Computed values

[HSE06] Sc3VRu4 (P4/mmm): N(E) within ~0.2 eV of E_F = 0.313 states/eV per atom
[PET-OMat-S (machine-learned potential)] tetragonal Ag8Rh (I4/mmm, #139), neutral vacancy on the Ag sublattice (next to 10 Ag and 2 Rh), 27-atom cell, Rh-rich: energy of formation = 1.08 eV
[optB88-vdW] hexagonal CoSiV (P6_3mc, #186), (11-20) surface plane, 7.7 Å film: N(E) within ~0.2 eV of E_F = 1.058 states/eV per atom
[vdW-DF3-opt2] tetragonal ordered FeS0.5Se0.5 (P4mm, #99) (remark: doubtful): N(E) within ~0.4 eV of E_F = 0.696 states/eV per atom
[HSE06] monoclinic PbSSeSn (Cm, #8), (010) surface plane, 4.2 Å film: theoretical smallest direct gap = 1.972 eV
[LDA] tetragonal Au3V (P4/nmm, #129), (100) surface plane, 7.8 Å film: vacuum work function = 4.78 eV
[r2SCAN+SOC] tetragonal AuNbRh (I4mm, #107), (110) surface plane, 11.9 Å film: vacuum work function = 4.87 eV
[r²SCAN] orthorhombic AlIn2Sb3 (Imm2, #44), (010) surface plane, 6.8 Å film: theoretical energy gap = 0.48 eV
[PBEsol] Y12Ni6Sn (Im-3), neutral Y vacancy, 38-atom cell, from the pure elements: energy of formation = 2.59 eV
[PBEsol] Sc4Au3Sn (C2/m): cell volume per atom = 19.6 Å³ per atom
[HSE06] rutile (titanium(IV) oxide), substitutional Ce on the Ti site, 1 in 8 (remark: doubtful: the cell isn't fully relaxed): theoretical largest energy gap near the Fermi level = 3.757 eV, theoretical occupied-unoccupied gap = 3.757 eV [experiment: undoped TiO2 (rutile, P42/mnm): band gap = 3.0 eV (bulk)]
[DSH] trigonal ordered GaTe0.25S0.75 (P3m1, #156), neutral Te antisite on the S site (site 1 of 3), 32-atom cell: theoretical largest energy gap near the Fermi level = 1.339 eV, theoretical occupied-unoccupied gap = 1.339 eV
[r²SCAN] PdNi2Si4 (R-3m) (remark: doubtful): N(E) within ~0.4 eV of E_F = 0.243 states/eV per atom
[PBEsol] triclinic ordered GaP0.5As0.5 (P-1, #2): lattice parameter a = 3.622 angstrom, b-axis length = 6.315 angstrom, c-axis length = 7.191 angstrom, theoretical density = 5.745 g/cc, average nearest-neighbor distance = 2.564 angstrom, average nearest-neighbor distance around Ga (CN = 6) = 2.610 angstrom
[HSE06] orthorhombic ordered Mg0.5Cd0.5S0.5Se0.5 (Pmc2_1, #26): cell volume per atom = 25.8 Å³ per atom
[r²SCAN] rhombohedral ordered Sc0.2In0.6Ga0.2N (R3m, #160), (11-20) surface plane, 3.4 Å film: specific surface energy = 1.28 J/m2
[r2SCAN+D3(BJ)] Al7P2AsSb4 (R3m), Si substituting for Sb (site 1 of 4), 1 in 16 (remark: doubtful: it includes the strain energy of another functional's geometry): energy of substitution = 1.01 eV
[PBEsol+SOC] tetragonal NdNiSb2 (P4/nmm, #129): theoretical energy gap = 0.00 eV
[PBEsol] tetragonal AlPt3Si4Y2 (P-4m2, #115), neutral Pt antisite on the Y site, 30-atom cell: N(E) within ~0.4 eV of E_F = 0.307 states/eV per atom
[WC] Sr4Ni4Sb3AsN2 (P1): N(E) within ~0.4 eV of E_F = 0.599 states/eV per atom
[MACE-MPA-0+D3(BJ) (machine-learned potential)] YScCu2O4 (P-3m1): G_H = 32.40 GPa, Young's modulus E in the Hill approximation = 89.47 GPa, c11 = 176.3 GPa, c12 = 68.69 GPa, c13 = 93.69 GPa, c33 = 311.3 GPa
[HSE06] orthorhombic CoSiTa (Pnma, #62): N(E) within ~0.4 eV of E_F = 0.211 states/eV per atom
[MS-PBEl] tetragonal Al4Ca2CuPt3 (P-4m2, #115), neutral Ca antisite on the Pt site (4-fold site), 30-atom cell: N(E) within ~0.4 eV of E_F = 0.476 states/eV per atom
[PBEsol] monoclinic Co3Fe2Pt2 (C2/m, #12): cell volume per atom = 12.2 Å³ per atom
[r²SCAN] rhombohedral AgMnSe2 (R3m, #160), substitutional Ga on the Mn site, 1 in 7 (remark: not the ground state): energy of substitution = 0.64 eV
[r2SCAN+SOC] Heusler Pd2SnY, (110) surface plane, 7.1 Å film: specific surface energy = 1.07 J/m2
[r²SCAN] MnV4PtC2 (Immm): theoretical density = 8.973 g/cc, average nearest-neighbor distance = 2.146 angstrom, lattice parameter a = 3.067 angstrom, b-axis length = 5.369 angstrom, c-axis length = 10.74 angstrom, average nearest-neighbor distance around V (CN = 2) = 2.075 angstrom
[r²SCAN] γ-titanium monoaluminide (P4/mmm, #123), substitutional Ni on the Al site, 1 in 16: lattice parameter a = 2.798 angstrom, c-axis length = 4.051 angstrom, average distance from the impurity site to the 12 nearest atoms = 2.781 angstrom, relative change in volume per atom = -1.236 %
[HSE06] ordered W0.8Mo0.2S1.2Te0.8, nanosheet: theoretical largest energy gap near the Fermi level = 1.794 eV, theoretical occupied-unoccupied gap = 1.794 eV
[r²SCAN] tetragonal BiMgPt6 (P4/mmm, #123), substitutional Co on the Pt site (next to 4 Mg and 8 Pt), 1 in 24: N(E) within ~0.4 eV of E_F = 0.417 states/eV per atom, spin polarization near E_F = -4.29 %, total spin magnetic moment of the cell = 3.498 μB, largest on-site spin moment = 2.225 μB
[r2SCAN+rVV10] hexagonal Al3Ca3IrSi2 (P-62m, #189): cell volume per atom = 19.6 Å³ per atom
[HSE06] orthorhombic CSc3Zn (Cmcm, #63): theoretical energy gap = 0.00 eV